First-principles data

am-HfO$_{2}$ with 6.7 F per nm² of surface, reaction Hf* + F* + Hacac(g) → Hf(acac)* + HF(g) at a top Hf atom (originally bonded to 5 F and 1 O), 1.19 nm² cell
functional: RPBE//r2SCAN+rVV10
remark: not checked against measurements; a state may be metastable; one patch of a glass that a learned potential made; the surface is metastable, as it has a lower form
reaction energy for uptake of the ligand: 0.15 eV

surface-fluorinated α-Al$_{2}$O$_{3}$(0001), 10.2 F nm⁻², reaction AlCl* + F* + SiCl4(g) → AlCl2* + SiFCl3(g) at a top Al atom (originally bonded to 3 F and 3 O), in a rebuilt form of the surface, 1.37 nm² cell
functional: RPBE//r2SCAN+rVV10
remark: not checked against measurements; a state may be metastable; the starting site has a lower form; the surface has many rebuilt forms, and lower ones may exist
reaction energy for uptake of the ligand: 0.01 eV

5-fold site of α-AlF$_{3}$(01$\bar{1}$2), reaction Al* + F* + SiI4(g) → AlI* + SiFI3(g) at a top Al atom (originally bonded to 5 F), 1.92 nm² cell
functional: rev-vdW-DF2//r2SCAN+rVV10
remark: not checked against measurements; a state may be metastable
reaction energy for uptake of the ligand: 0.50 eV